| crystal | case | method | remark | result |
|---|---|---|---|---|
| free-standing (001) slab of polar orthorhombic (Pca21) HfO2 with 2 cation layers | polar axis [001], coverage of 2 H2O per 26 Å² on each face, with 1 H⁺ per 26 Å² shifted from the positive face to the negative face | PBEsol on r2SCAN+rVV10 geometries | not checked against measurements | surface energy (mean of both faces, relative to the crystal and free H2O at 0 K) -0.27 J/m²; energy relative to the bulk monoclinic (P21/c) phase and free H2O at 0 K -158.2 meV per cation; energy of the crystal that it was cut from relative to the bulk monoclinic (P21/c) phase 60.0 meV per cation |
| unsupported (101) nanosheet comprising 10 cationic layers of t-Hf0.5Zr0.5O2 (P42/nmc) | bare slab with cations ordered in alternating Hf and Zr planes, Miller indices for a 3.6 × 3.6 × 5.2 Å cell | PBEsol on r2SCAN+rVV10 geometries | not checked against measurements | surface energy (mean of both faces) 1.22 J/m²; energy relative to the bulk monoclinic (P21/c) phase 277.8 meV per cation; energy of the crystal that it was cut from relative to the bulk monoclinic (P21/c) phase 106.6 meV per cation; magnitude of the difference between its faces' vacuum levels 0.02 eV |
| unsupported (112) nanosheet comprising 12 cationic layers of t-ZrO2 (P42/nmc) | bare slab, Miller indices for a 3.6 × 3.6 × 5.2 Å cell | r2SCAN on r2SCAN+rVV10 geometries | not checked against measurements | surface energy (mean of both faces) 1.66 J/m²; energy relative to the bulk monoclinic (P21/c) phase 398.3 meV per cation; energy of the crystal that it was cut from relative to the bulk monoclinic (P21/c) phase 79.8 meV per cation; magnitude of the difference between its faces' vacuum levels 0.00 eV |